Within DFT-HSE06, KCuH2 (C2/c) is found to have a calculated electronic band gap of 2.51 eV.